Compound, Space group, System, Theory, Result
Co1 Pt1 Se4, C2/m, "isolated sheet, 2L", r2SCAN+rVV10, mean distance to the nearest neighbour 2.391 Å; height between the outermost atoms 7.732 Å; mean spacing of the layers 5.084 Å
Mg1 Rh1 Sc1 Zn1, F-43m, "(1 1 0) face, 9.0 Å slab", r2SCAN, density of states within about 0.2 eV of the Fermi level 0.654 states/eV per atom